Simulation summary

r2SCAN ΔSCF on r2SCAN+rVV10 geometries predicts that a surface Zr atom (bonded to 6 O, and to Cl of the adsorbate; 1.4 Å below the adsorbate-free surface's top heavy atom; one of 4 alike) beside intact adsorbed HfCl4 on bare monoclinic ZrO2(-111) (coverage 0.75 per nm²) (remark: its lab check passed, but had no case like this; partly dissociated, with a bond stretched by over 18%; less sure for a transition metal in a compound) has a core-level Zr 3d5/2 binding-energy shift (relative to the substrate's own line) of 0.00 eV, an initial-state part of the Zr 3d5/2 shift (relative to the substrate's own line) of -0.01 eV and a final-state (screening) part of the Zr 3d5/2 shift (relative to the substrate's own line) of 0.01 eV.